Task: estimate the r²SCAN result for Ca<sub>2</sub>Cu(Te<sub>2</sub>O<sub>4</sub>F<sub>2</sub>)(TeO<sub>3</sub>)<sub>2</sub> (P-1).
Answer: nearest neighbours (Te–O) 1.83 Å, nearest neighbours (Cu–O) 1.93 Å, nearest neighbours (Te–F) 2.03 Å and nearest neighbours (Ca–O) 2.29 Å

Q: What does r²SCAN give for LiAgSiF6 (P-31c, No. 163)?
A: The distance to the next valence band is 0.00 eV.

Task: estimate the r²SCAN result for TiIrZn (Cmcm).
Answer: quadrupole coupling size (Zn) 30.5 MHz and highest NQR line (Zn) 9.11 MHz

Q: What does r²SCAN give for MgIrTlH<sub>6</sub> (P312)?
A: The field gradient Vzz (H) is 1.23 ×10²¹ V/m², the field gradient's asymmetry (H) is 0.30, the quadrupole coupling size (H) is 0.085 MHz and the highest NQR line (H) is 0.070 MHz.

Task: estimate the r2SCAN+rVV10 result for Cs<sub>2</sub>RbYBr<sub>6</sub> (P2<sub>1</sub>/c).
Answer: band centre from the valence band top (filled shells, Br 4p) -0.78 eV

Q: What does r²SCAN give for Y<sub>3</sub>SeS<sub>2</sub> (Immm)?
A: The reflectance (450 nm) is 31 %, the reflectance (550 nm) is 72 %, the reflectance (633 nm) is 82 % and the reflectance (650 nm) is 83 %.

Task: estimate the HSE result for BaSrMg2Ge2 (P4mm).
Answer: theoretical band gap 0.00 eV

Q: What does r²SCAN give for Na<sub>3</sub>FeSe<sub>3</sub> (P2<sub>1</sub>/c)?
A: The gap slope with pressure is -38.8 meV/GPa, the theoretical gap slope with log volume is 0.95 eV, the theoretical least direct gap slope with log volume is 0.75 eV, the log moment slope with log volume is 0.05 and the hydrostatic bulk modulus is 24.5 GPa.

Q: What does r²SCAN give for La<sub>5</sub>Cu<sub>19</sub>P<sub>12</sub> (P-62m)?
A: The nearest neighbours (Cu–P) is 2.24 Å and the nearest neighbours (La–P) is 2.99 Å.

Q: What does HSE give for C<sub>6</sub>H<sub>8</sub>IN<sub>3</sub>O<sub>2</sub> (P-1)?
A: The theoretical least direct gap is 3.32 eV, the theoretical band gap with spin-orbit coupling is 3.20 eV and the theoretical least direct gap with spin-orbit coupling is 3.22 eV.

Task: estimate the r²SCAN result for HoNi4As2 (P42/mnm).
Answer: states at the Fermi level 0.70 per eV per atom

Q: What does r²SCAN give for BaCaGa2 (Cmcm)?
A: The formation energy is -0.48 eV per atom.

Q: What does r²SCAN give for Sc3NbPt12 (P4/mmm)?
A: The field gradient Vzz (Nb) is -0.70 ×10²¹ V/m², the field gradient's asymmetry (Nb) is 0.00, the quadrupole coupling size (Nb) is 5.41 MHz and the highest NQR line (Nb) is 0.901 MHz.

Task: estimate the r²SCAN result for MgCu<sub>5</sub> (P-62m).
Answer: states at the Fermi level per eV per atom of its element (Cu 3d) 0.082

Task: estimate the r²SCAN result for YNi<sub>3</sub>Cu<sub>9</sub> (C2/m).
Answer: absorption of a small sphere in water (400 to 700 nm) 17 μm²/μm³ and absorption of a small sphere in water (700 to 1350 nm) 4.6 μm²/μm³

Q: What does r2SCAN+rVV10 give for Y<sub>4</sub>Se<sub>2</sub>S (R-3m)?
A: The states at the Fermi level per eV per atom of its element (Y 4d) is 0.81, the states at the Fermi level per eV per atom of its element (Se 4p) is 0.078 and the states at the Fermi level per eV per atom of its element (S 3p) is 0.076.

Task: estimate the r²SCAN result for Hf2Rh4Pt2B (I4/mmm).
Answer: interband ε2 (3 eV) 25 and interband ε2 (5 eV) 11

Q: What does r2SCAN+rVV10 give for Sn<sub>4</sub>BiSb (Pmmm)?
A: The elastic constant (C44) is 13.7 GPa, the elastic constant (C55) is 17.2 GPa and the elastic constant (C66) is 18.3 GPa.

Task: estimate the r²SCAN result for AgAl (P2<sub>1</sub>/m).
Answer: width of hyperbolic range 0.00 eV and mean interband ε2 from 800 to 2500 nm 43

Q: What does r²SCAN give for La2Mg12Ga7 (P-3)?
A: The mean Bader basin volume (La) is 25.8 Å³, the mean Bader basin volume (Mg) is 8.1 Å³ and the mean Bader basin volume (Ga) is 44.5 Å³.

Task: estimate the r2SCAN+rVV10 result for C<sub>6</sub>H<sub>6</sub>N<sub>2</sub>O (P2<sub>1</sub>/c).
Answer: mean Bader charge (C) 0.43 e, mean Bader charge (H) 0.22 e, mean Bader charge (O) -1.27 e and mean Bader charge (N) -1.32 e

Q: What does r²SCAN give for Hf<sub>2</sub>Pd<sub>9</sub>Al (P4/mmm)?
A: The reflectance (450 nm) is 63 %, the reflectance (550 nm) is 60 %, the reflectance (633 nm) is 60 % and the reflectance (650 nm) is 60 %.

Task: estimate the r²SCAN result for ScAsO<sub>4</sub>·H<sub>2</sub>O (P-1).
Answer: quadrupole coupling size (As) 22.0 MHz and highest NQR line (As) 11.7 MHz

Q: What does r²SCAN give for Ba<sub>2</sub>Mg<sub>6</sub>Ga<sub>3</sub> (P-62m)?
A: The resistivity times mean free path along worst axis is 39.0 ×10⁻¹⁶ Ω m².

Q: What does r²SCAN give for Cu14ZnAs (Amm2)?
A: The states at the Fermi level per eV per atom of its element (Cu 3d) is 0.090, the states at the Fermi level per eV per atom of its element (Zn 3d) is 0.010, the states at the Fermi level per eV per atom of its element (As 4s) is 0.060 and the states at the Fermi level per eV per atom of its element (As 4p) is 0.37.

Task: estimate the r²SCAN result for MgPd<sub>4</sub>Ag (C2/m).
Answer: interband ε2 (0.5 eV) 62, interband ε2 (0.75 eV) 41, interband ε2 (1 eV) 29, interband ε2 (1.25 eV) 22, interband ε2 (1.5 eV) 19 and interband ε2 (2 eV) 16

Task: estimate the HSE result for AgPt(PO<sub>4</sub>)<sub>2</sub> (P-1).
Answer: theoretical gap of one spin 4.19 eV

Q: What does r²SCAN give for Mg<sub>2</sub>GaGe (P2<sub>1</sub>/m)?
A: The electrons per atom (filled shells, Ga 4s) is 1.4, the band centre from the Fermi level (filled shells, Ga 4s) is -6.61 eV, the electrons per atom (filled shells, Ga 4p) is 3.0, the band centre from the Fermi level (filled shells, Ga 4p) is -3.17 eV, the electrons per atom (filled shells, Ge 4s) is 1.5 and the band centre from the Fermi level (filled shells, Ge 4s) is -8.93 eV.

Task: estimate the r2SCAN+U result for K<sub>2</sub>TaWO<sub>6</sub> (Fm-3m).
Answer: mean Bader charge (K) 0.84 e, mean Bader charge (Ta) 2.91 e, mean Bader charge (W) 2.97 e and mean Bader charge (O) -1.26 e

Q: What does HSE give for Na<sub>3</sub>PaPu<sub>3</sub>Se<sub>8</sub> (R-3m)?
A: The theoretical band gap is 1.73 eV.

Task: estimate the r²SCAN result for chromium(III) phosphide (CrP) (P6<sub>3</sub>/mmc).
Answer: interband ε2 (0.5 eV) 24, interband ε2 (0.75 eV) 21, interband ε2 (1 eV) 22, interband ε2 (1.25 eV) 18, interband ε2 (1.5 eV) 15 and interband ε2 (2 eV) 14

Task: estimate the HSE result for KLiPO3F·H2O (P21/c).
Answer: theoretical band gap 7.00 eV